## MgO5Sn2 (Cmc2_1, No. 36)
r2SCAN+rVV10 results
formation energy: -2.15 eV per atom

## Mo2Pt5Rh2 (C2/m, No. 12)
PET-MAD-S 1.6 (machine-learned potential) results
formation energy: -0.28 eV per atom

## Bi4PSc5 (Immm, No. 71)
PET-OMat-S (machine-learned potential) results
formation energy: -0.77 eV per atom

## BeHg6MgS8 (F-43m, No. 216)
r2SCAN meta-GGA results
remark: doubtful: two programs disagree under PBEsol
formation energy: -0.47 eV per atom

## Tl3WO3F3 (R3)
r2SCAN meta-GGA results
formation energy: -2.09 eV per atom

## Cu6InPd6Sn2 (C2/m, No. 12)
WC results
remark: doubtful: it includes the strain energy of another functional's geometry
formation energy: -0.25 eV per atom

## Nb8Ni (I4/mmm, No. 139)
PET-OMat-S (machine-learned potential) results
formation energy: -0.03 eV per atom

## SrSeO3 (P21/m)
r2SCAN meta-GGA results
formation energy: -2.09 eV per atom
experimental value: SrSeO3 (phase not stated): formation enthalpy = -1051.8 kJ/mol (298.15 K, reaction calorimetry)

## La6RuSn2 (P-62m, No. 189)
optB88-vdW results
remark: doubtful: it includes the strain energy of another functional's geometry
formation energy: -0.46 eV per atom

## Cd2S5Se2Zn5 (R3m, No. 160)
PBEsol+D3(BJ) results
remark: doubtful: it includes the strain energy of another functional's geometry
formation energy: -0.71 eV per atom

## Mg4NiPtS8 (C2/m, No. 12)
DFT (PBEsol) results
formation energy: -0.83 eV per atom

## MnNi3 (I4/mmm, No. 139)
vdW-DF2 results
remark: not the ground state; doubtful: it includes the strain energy of another functional's geometry
formation energy: 0.01 eV per atom

## Al2NbTa2 (P4/mbm, No. 127)
DFT (PBEsol) results
formation energy: -0.19 eV per atom

## Cd3MgSSeTe4Zn2 (Cm, No. 8)
r2SCAN meta-GGA results
formation energy: -0.71 eV per atom

## Au2LaPt2 (Immm, No. 71)
DFT (PBEsol) results
formation energy: -0.53 eV per atom

## GeHfMo (Pnma, No. 62)
WC results
remark: doubtful: it includes the strain energy of another functional's geometry
formation energy: -0.57 eV per atom

## LiNbO3-type ZnSnO3 (R3c)
HSE06 hybrid DFT results
formation energy: -1.58 eV per atom

## Cs4BeP2 (R-3m)
DFT-LDA results
formation energy: -0.43 eV per atom

## O6Rh2Sr (P-31m, No. 162)
DFT (PBEsol) results
remark: doubtful
formation energy: -1.25 eV per atom

## Ba4Ge9Sn3 (Cm, No. 8)
r2SCAN meta-GGA results
formation energy: -0.36 eV per atom

## CaGePd (P2_1/c, No. 14)
HSE06 hybrid DFT results
remark: doubtful: it includes the strain energy of another functional's geometry
formation energy: -0.86 eV per atom

## Ba3Ga4Ru4 (I-43m, No. 217)
r2SCAN meta-GGA results
formation energy: -0.27 eV per atom

## AlNTaTi (P-6m2, No. 187)
GAM results
remark: doubtful: it includes the strain energy of another functional's geometry
formation energy: -0.59 eV per atom

## Ag2Al2SSe3 (C2, No. 5)
DFT (PBEsol) results
formation energy: -0.62 eV per atom

## Co5FeZn2 (I4/mmm, No. 139)
DFT (PBEsol) results
formation energy: 0.00 eV per atom

## Mo3Ti2 (R-3m, No. 166)
rVV10 results
remark: doubtful: it includes the strain energy of another functional's geometry
formation energy: -0.13 eV per atom

## Mo3CoNi2Si3 (Imm2)
BEEF-vdW results
remark: doubtful: it includes the strain energy of another functional's geometry
formation energy: 0.08 eV per atom

## C6Cr3Nb2VW2 (Pm, No. 6)
r2SCAN meta-GGA results
formation energy: -0.17 eV per atom

## CdHgSeTe (Pmc2_1, No. 26)
DFT (PBEsol) results
formation energy: -0.31 eV per atom

## TiCoAl (I4mm)
r2SCAN meta-GGA results
formation energy: -0.39 eV per atom

## YAlC (Cmcm)
r2SCAN+SOC results
remark: doubtful: it includes the strain energy of another functional's geometry
formation energy: -0.56 eV per atom

## Bi2SSc6Se11 (Pm, No. 6)
DFT (PBEsol) results
formation energy: -1.35 eV per atom